C₂H₅ adsorbed on the Ir(111) surface with 1.9 preadsorbed EtCp ligands per nm², periodic surface cell of 1.61 square nanometres; r2SCAN+rVV10//rev-vdW-DF2 (remark: the same calculation in rev-vdW-DF2 missed its lab check on clean surfaces); ΔEf [CH₄(g)/H₂(g) reference]: 0.85 eV
vacant C site near the interface of SiO₂ on 4H-SiC(11̄00), 2.0 Å into the 4H-SiC from interface 1, at a site bonded to 4 Si, Fermi level at the VBM of 4H-SiC, against graphite; HISS (remark: one site in one model; not checked against measurements); E_f (q = 0): 5.15 eV; E_f (q = -1): 8.43 eV; E_f (q = -2): 11.69 eV
CH₂CHCH₂-precovered Rh(111) (3.0 CH₂CHCH₂ per nm²) with adsorbed CH₃CH₂O, periodic surface cell of 1.01 square nanometres; RPBE//rev-vdW-DF2 (remark: the same calculation in rev-vdW-DF2 missed its lab check on clean surfaces); energy of formation from CH₄(g), H₂O(g) and H₂(g): 2.87 eV; change in adsorbate binding energy from the clean surface (positive = weakened, negative = strengthened): 0.54 eV
COOH* on Ru(0001) bearing 1.9 pre-adsorbed 1,3-cyclohexadiene (chd) molecules per nm², 1.59 nm² cell, chd: 1,3-cyclohexadiene; r2SCAN+rVV10//rev-vdW-DF2 (remark: the same calculation in rev-vdW-DF2 missed its lab check on clean surfaces); energy of formation from H₂O(g), CH₄(g) and H₂(g): 1.11 eV
AlFI on the Al-terminated (110) surface of D0₂₃ ZrAl₃; RPBE//rev-vdW-DF2 (remark: the same calculation in rev-vdW-DF2 missed its lab check); E_f (vs. Al(s), HF(g), HI(g), H₂(g)): -3.12 eV
an As vacancy near the interface of Al2O3 on cation-terminated In0.5Ga0.5As(001), 7.9 Å into the In0.5Ga0.5As from interface 1, the upper cation-terminated (001) face of In0.5Ga0.5As against Al2O3, at a site bonded to 2 Ga + 2 In, Fermi level at the VBM of In0.5Ga0.5As, against grey As; HSE06 hybrid DFT (remark: one site in one model; not converged with the cell's size; not checked against measurements); E_f (q = -1): 3.63 eV
SiHI2 adsorbed on Co/Si-terminated CoSi(100) precovered with 3.2 Me-amd per nm², 1.56 nm² cell, Me-amd: N,N'-dimethylacetamidinate; rev-vdW-DF2 (remark: this method missed its lab check on clean surfaces; the layer has a lower arrangement that the search missed); energy of formation from HI(g), SiH₄(g) and H₂(g): -2.47 eV
atomic H adsorbed on Mo(321) precovered with 7.2 Br per nm², 1.11 nm² cell; rev-vdW-DF2 (remark: this method missed its lab check on clean surfaces); formation energy E_f with respect to gaseous H₂: -0.74 eV; change in adsorbate binding energy from the clean surface (positive = weakened, negative = strengthened): 0.03 eV
an As vacancy near the interface of Al2O3 on As-terminated GaAs(001), 6.5 Å into the GaAs from interface 1, the upper As-terminated (001) face of GaAs against Al2O3, at a site bonded to 4 Ga, Fermi level at the VBM of GaAs, against grey As; HSE06 hybrid DFT (remark: one site in one model; not converged with the cell's size; not checked against measurements); E_f (q = -1): 4.28 eV
O atom on the mixed Ni/Si-terminated NiSi(111) surface bearing 8.6 CO/nm², periodic surface cell of 1.16 square nanometres; RPBE//rev-vdW-DF2 (remark: the same calculation in rev-vdW-DF2 missed its lab check on clean surfaces; the surface itself rearranges; the layer rearranges into a higher form than its reference, and a lower one may exist); ΔEf [H₂O(g)/H₂(g) reference]: -0.51 eV; change in adsorbate binding energy from the clean surface (positive = weakened, negative = strengthened): 0.40 eV
SiH3 adsorbed on Si-terminated PtSi(011) (axes b < a < c) precovered with 15.8 Si per nm², 1.58 nm² cell; optB88-vdW//rev-vdW-DF2 (remark: the same calculation in rev-vdW-DF2 missed its lab check on clean surfaces; the surface itself rearranges; the layer rearranges into a lower form than its reference; the search may have missed a lower arrangement of the layer); ΔEf [SiH₄(g)/H₂(g) reference]: -1.02 eV; change in adsorbate binding energy from the clean surface (positive = weakened, negative = strengthened): -0.11 eV
Te on Si's site near the interface of pseudomorphic Si0.75Ge0.25 on Si(001), 2.0 Å into the Si from interface 1, at a site bonded to 4 Si, Fermi level at the VBM of Si0.75Ge0.25, against trigonal Te and Si; HISS (remark: one site in one model; not checked against measurements); E_f (q = +2): 0.80 eV; E_f (q = +1): 1.52 eV; E_f (q = 0): 2.53 eV